When Al(CH₃)₃I on the (110) surface of molybdenum is calculated with rev-vdW-DF2 (remark: an adsorbate has partly split; a pose with a barely broken bond is lower; some starts fell apart, so it may be short-lived), the shortest bond from adsorbate I to surface Mo is 2.86 Å, the longest Al-C bond length within the adsorbate is 1.98 Å and the Al-I bond length within the adsorbate is 3.19 Å.